DFT results

| formula | space group | case | theory | a-axis κ$_{ph}$ within one 100 nm crystallite [W m⁻¹ K⁻¹] | phonon thermal conductivity in the b direction inside one 100 nm grain [W m⁻¹ K⁻¹] | κ$_{L}$ along c in a single 100 nm grain [W m⁻¹ K⁻¹] |
|---|---|---|---|---|---|---|
| SrSnOTe | Pnma | absolute temperature 300 K | r2SCAN+rVV10 | 0.83 | 1.4 | 0.84 |
| Sr$_{3}$Ca$_{3}$As$_{4}$P$_{2}$ | P$\bar{6}$2m | absolute temperature 600 K | r2SCAN+rVV10 | 1.3 | 1.3 | 1.4 |
| Mg$_{2}$VO$_{3}$ | Immm | absolute temperature 600 K | r2SCAN+U | 12 | 9.4 | 8.8 |
| CdBeTe$_{2}$ | I$\bar{4}$2d | absolute temperature 600 K | r2SCAN+rVV10 | 1.8 | 1.8 | 1.4 |
| Ba$_{3}$MgSb$_{2}$O$_{9}$ | P6$_{3}$/mmc | absolute temperature 300 K | r²SCAN | 2.5 | 2.5 | 2.7 |
| Zr3Ni4Sb2As2 | I-42m | at 600 K | r²SCAN | 2.7 | 2.7 | 2.5 |
| NiSO$_{4}$ | Pmn2$_{1}$ | absolute temperature 600 K | r2SCAN+U | 2.5 | 2.6 | 2.8 |
| Cu$_{2}$NiSnO$_{4}$ | P2/m | absolute temperature 600 K | r2SCAN+U | 3.9 | 4.4 | 7.2 |
| marcasite-type FeSe$_{2}$ | - | absolute temperature 600 K | r²SCAN | 11 | 9.4 | 11 |
| LiErW$_{2}$O$_{8}$ | P2/c | absolute temperature 300 K | r²SCAN | 2.1 | 1.1 | 1.6 |
| CuNb3O8 | P21/c | at 300 K | r²SCAN | 1.6 | 2.2 | 1.4 |
| MnIn2SnO6 | R3 | at 600 K | r2SCAN+U | 3.3 | 3.3 | 3.0 |
| Cs$_{2}$LiNbS$_{4}$ | P$\bar{1}$ | absolute temperature 300 K | r2SCAN+rVV10 | 0.59 | 0.51 | 0.41 |
| CdSbP | C2 | absolute temperature 600 K | r2SCAN+rVV10 | 1.2 | 0.68 | 0.93 |
| CoSc2TiO6 | R3 | at 300 K | r2SCAN+U | 5.2 | 5.2 | 5.1 |
| Ga$_{4}$Al$_{2}$O$_{9}$ | P$\bar{3}$c1 | absolute temperature 300 K | r²SCAN | 6.8 | 6.8 | 7.2 |